First-principles data

- orthorhombic MoW [Cmmm], (010) facet, 9.0 Å film: PET-OMat-S (machine-learned potential) E_surf 2.98 J/m²
- B27 titanium monosilicide, (001) facet, 5.0 Å film: PET-MAD-S 1.6 (machine-learned potential) E_surf 2.52 J/m²
- cubic nickel monoaluminide (NiAl) [P2₁3], (001) facet, 4.6 Å film: PW91 E_surf 1.71 J/m²
- monoclinic As₃GaIn₂ [Cc], (010) facet, 6.3 Å film: DFT-PBEsol E_surf 0.62 J/m²
- rhombohedral GeMg₄Si [R3̄m], (112̄0) facet, 6.8 Å film: DFT-PBE E_surf 0.83 J/m²
- rhombohedral sodium bismuth sulfide (NaBiS₂) [R3̄m], (112̄0) facet, 16.3 Å film: PET-OMAD-S (machine-learned potential) E_surf 0.51 J/m²
- monoclinic N₂ScY [C2/m], (010) facet, 8.3 Å film: SevenNet-0 (machine-learned potential) E_surf 2.10 J/m²
- corundum-type indium(III) sulfide, (0001) facet, 8.9 Å film: PBEsol+D3(BJ) (remark: doubtful: it includes the strain energy of another functional's geometry) E_surf 0.32 J/m²
- cubic gold (Au) [Fm3̄m], (001) facet, 4.1 Å film: EAM (force field) E_surf 1.47 J/m²; vs expt.: Au (fcc, Fm-3m): mean surface energy 1.4 J/m²
- vacancy-ordered double perovskite cesium hexachloroplumbate(IV) [Fm3̄m], (111) facet, 12.5 Å film: PET-OMAD-S+D3(BJ) (machine-learned potential) E_surf 0.20 J/m²
- hexagonal CoRh [P6̄m2], (112̄0) facet, 8.0 Å film: PET-OMat-S (machine-learned potential) E_surf 2.36 J/m²
- trigonal dititanium carbide [R3̄m], (112̄0) facet, 7.6 Å film: DFT (LDA) (remark: doubtful: it includes the strain energy of another functional's geometry) E_surf 3.30 J/m²